At the r2SCAN+rVV10 level, La4BiSb2N2 [C2/m] shows a volume per atom of 28.3 Å^3/atom.